Simulation summary

* Si, Zn in an interstitial position, charge +1, spin 1/2, about Td symmetry, nucleus: Si with 4 Si at 2.36 Å, 7.08 Å from the atom with the most spin, mean of 4 alike: HSE (remark: probably depends on the cell's size) spin-up minus spin-down electron count in the atom's Voronoi cell 0.001 electrons
* 4H-SiC (P63mc), Mg on Si's site, 4H polytype, charge +1, spin 3/2, on the quasi-cubic site of Si, about C3v symmetry, nucleus: Si with 4 C at 1.88 to 1.89 Å, 2.93 Å from the atom with the most spin: PBEsol on HSE06 geometries spin-up minus spin-down electron count in the atom's Voronoi cell -0.001 electrons
* monoclinic HfO2 (P21/c), interstitial Cu, charge 0, spin 1/2, about C1 symmetry, nucleus: Cu with 4 O at 1.95 to 2.37 Å and 4 Hf at 2.57 to 2.74 Å, part of the defect and with the most spin: HSE (remark: this charge is never the stable one) spin-up minus spin-down electron count in the atom's Voronoi cell 0.262 electrons, s-orbital spin population in the atom's PAW sphere 0.074 electrons, Np↑ − Np↓ in the atom's PAW sphere 0.031 electrons, Nd↑ − Nd↓ in the atom's PAW sphere 0.013 electrons
* beta-Si₃N₄, As replacing Si, charge -2, spin 1/2, about C1 symmetry, nucleus: Si with 4 N at 1.70 to 1.75 Å, 2.7 Å from the atom with the most spin: PBEsol on HSE06 geometries (remark: this charge is never the stable one) spin-up minus spin-down electron count in the atom's Voronoi cell 0.036 electrons
* alpha-quartz SiO2 (P3221), interstitial Si, charge +3, spin 1/2, about C1 symmetry, nucleus: Si with 4 O at 1.58 to 1.79 Å, part of the defect, 3.64 Å from the atom with the most spin: r2SCAN on HSE06 geometries (remark: this charge is never the stable one) spin-up minus spin-down electron count in the atom's Voronoi cell 0.006 electrons
* zircon-type HfSiO₄, defect pair of a vacancy on the Si sublattice and a vacancy on the O sublattice, charge -3, spin 1/2, about Cs symmetry, nucleus: Si with 4 O at 1.62 Å, 3.64 Å from the atom with the most spin: HSE spin-up minus spin-down electron count in the atom's Voronoi cell 0.004 electrons, s-orbital spin population in the atom's PAW sphere 0.002 electrons, Np↑ − Np↓ in the atom's PAW sphere 0.002 electrons
* cubic Y₂O₃ (Ia3̄), vacancy on the O sublattice, charge -1, spin 1/2, about C1 symmetry, nucleus: Y with 6 O at 2.25 to 2.34 Å, 3.85 Å from the atom with the most spin: PBEsol on HSE06 geometries spin-up minus spin-down electron count in the atom's Voronoi cell 0.073 electrons